[r2SCAN+rVV10//rev-vdW-DF2] the reaction AlCpI* → AlI* + (Cp)* on Al/Ni-terminated NiAl(110) (remark: the same calculation in rev-vdW-DF2 missed its lab check; the saddle has no imaginary mode on a rigid slab): activation barrier from the adsorbed reactant = 0.52 eV